With HSE06 on r2SCAN geometries, we obtain for an O atom (bonded to 2 In and 2 Zn; 3.44 Å from the defect) at interstitial H (charge +1; as a hydroxyl; nearest metals Zn at 2.4 Å, In at 2.7 Å, In at 2.9 Å, Zn at 2.9 Å and In at 2.9 Å) in amorphous InGaZnO4 (remark: such values missed their lab check; a learned potential made the glass; includes a lasting rearrangement of the glass) a C_Q(¹⁷O) of -2.60 MHz.